DFT results

compound  symmetry  case  measured  functional  remark  result
CaNbN2  R-3m  (10-14) slab  -  DFT (r2SCAN)  on (10−14), with the saddle 0.16 eV below the gas  DFT-r2SCAN reaction barrier for NH3 dissociation starting from the free molecule and clean surface 0.00 eV
hexagonal antiperovskite Ba3BiN  -  -  -  r2SCANh  -  cell volume per atom 34 Å³ per atom
Mg4Hg11MoSe16  Fmm2  -  -  r2SCAN+rVV10  -  cell volume per atom 28 Å³ per atom
BaLaCuSe3  Pnma  -  -  hybrid DFT (HSE06)  -  N_v*K* for holes (HSE06) 1.0; smallest principal hole effective mass (HSE06) 0.89 mₑ; HSE06-calculated hole mass m_h along the highest-mass direction 1.32 mₑ; smallest HSE06-calculated vertical energy distance from the hole band to the next band near the VB edge 0.03 eV; assured hole complexity factor calculated with the HSE06 hybrid functional 1.0; assured HSE06 hole DOS effective mass 1.09 mₑ
In5Se8  F-43m  (100) slab  -  r2SCAN+rVV10  -  γ_surf 0.2 J/m^2
Tl2SiS3  P-1  -  density 5.62 g/cm³ (triclinic, calculated from lattice parameters, X-ray)  optB86b-vdW  -  ρ_calc 5.65 g/cm³; ΔE vs. competing phases -14 meV per atom
marinite Li2Fe(SO4)2  -  -  -  r2SCAN+U  -  cell volume per atom 12 Å³ per atom
La2Au6Sn  P-3m1  neutral tin vacancy  -  DFT (r2SCAN)  -  change in total cell magnetization due to one vacancy 0.00 Bohr magnetons